First-principles data

At the PBEsol on r2SCAN geometries level, one impact of a neutral 25 eV Ar atom on H-passivated Si(111) (one H per top-layer Si) (θi = 0°, b = 1.72 Å from H at +1.5 Å and 1.72 Å from Si at 0 Å relative to the top, T_slab = 0 K) (remark: not checked against measurements; a longer run might end differently; one trajectory, not a mean) shows a residual energy change of the relaxed slab with the Ar and everything it emitted, at rest, versus the pristine slab and the isolated projectile of 5.91 eV.